Calculated properties

gas-phase reaction YCl2(OMe) → YCl2 + OMe; r2SCAN-D4//PBE0-D3(BJ) (remark: not checked against measurements); bond dissociation enthalpy at 298 K: 468.4 kJ/mol
gas-phase reaction GaMe3(py) → GaMe3 + pyridine, py: pyridine; PBE0-D3(BJ) (remark: this method missed its lab check); bond dissociation enthalpy at 298 K: 75.5 kJ/mol; molar reaction entropy Δ_rS_m at 298 K and 1 bar: 162 J/(mol K)